YTaN₂ (R3̄m, rhombohedral) by r²SCAN -> unit-cell edge length a 3.234 angstrom, c-axis lattice parameter 16.10 angstrom, mass density 10.17 g/cm^3, average nearest-neighbor distance ⟨d_NN⟩ 2.257 angstrom, min. internuclear distance 2.210 angstrom
chalcopyrite AgInTe₂ by r²SCAN -> unit-cell edge length a 6.515 angstrom, c-axis lattice parameter 12.84 angstrom; vs experiment: a = 6.42, c = 12.59 Å (chalcopyrite, 298 K)
Ca2TiPt3Si4 (C222), Pd substituting for Pt (4-fold site), 1 in 9 by r²SCAN -> unit-cell edge length a 5.821 angstrom, lattice parameter b 5.825 angstrom, c-axis lattice parameter 10.50 angstrom, average nearest-neighbor distance at the 4-coordinate dopant site 2.562 angstrom, ΔV/V (per-atom volumes) 0.287 %
MgZnSiO4 (Pmc21), Ag substituting for Mg, 1 in 4 by r²SCAN -> unit-cell edge length a 2.792 angstrom, lattice parameter b 5.004 angstrom, c-axis lattice parameter 9.248 angstrom, average nearest-neighbor distance at the 6-coordinate dopant site 2.252 angstrom, ΔV/V (per-atom volumes) 2.395 %
In₇PAsSb₅ (P1, triclinic), antimony-site selenium (site 4 of 5), sublattice concentration 1/10 by r²SCAN -> unit-cell edge length a 4.538 angstrom, lattice parameter b 7.833 angstrom, c-axis lattice parameter 13.51 angstrom, average nearest-neighbor distance at the 4-coordinate dopant site 2.794 angstrom, ΔV/V (per-atom volumes) -0.227 %
VWSn (I4/mmm, tetragonal), vanadium-site titanium, sublattice concentration 1/10 by r²SCAN -> unit-cell edge length a 3.195 angstrom, c-axis lattice parameter 21.21 angstrom, average nearest-neighbor distance at the 13-coordinate dopant site 2.918 angstrom, ΔV/V (per-atom volumes) 0.625 %
BaCu₂O₂ (I4₁/amd, tetragonal), copper-site silver, sublattice concentration 1/12 by r²SCAN -> unit-cell edge length a 5.742 angstrom, c-axis lattice parameter 10.10 angstrom, average nearest-neighbor distance at the 2-coordinate dopant site 2.084 angstrom, ΔV/V (per-atom volumes) 1.088 %
Hf₂V₃Fe (R3̄m, rhombohedral) by r²SCAN -> unit-cell edge length a 5.168 angstrom, c-axis lattice parameter 11.98 angstrom
Sr2Pt3Zn6, (10-10) film, about 13 Å thick (on the ordered crystal's own axes) by GGA-PBEsol -> unit-cell edge length a 4.100 angstrom, lattice parameter b 7.705 angstrom, average nearest-neighbor distance ⟨d_NN⟩ 2.620 angstrom, distance between the outermost atomic planes 11.39 angstrom
Ga₃S₄ (I4₁/amd, tetragonal), gallium-site cadmium (4-fold site), sublattice concentration 1/12 by r²SCAN -> unit-cell edge length a 7.236 angstrom, c-axis lattice parameter 10.34 angstrom, average nearest-neighbor distance at the 4-coordinate dopant site 2.484 angstrom, ΔV/V (per-atom volumes) 1.496 %
In₂PAs (Pmn2₁, orthorhombic) by HSE -> unit-cell edge length a 4.246 angstrom, lattice parameter b 17.00 angstrom, c-axis lattice parameter 5.995 angstrom, mass density 5.150 g/cm^3, average nearest-neighbor distance ⟨d_NN⟩ 2.584 angstrom, min. internuclear distance 2.559 angstrom
Be₁₂Pd (I4/mmm, tetragonal), palladium-site silver, sublattice concentration 1/4 by r²SCAN -> unit-cell edge length a 7.280 angstrom, c-axis lattice parameter 4.197 angstrom, average nearest-neighbor distance at the 20-coordinate dopant site 2.708 angstrom, ΔV/V (per-atom volumes) 1.038 %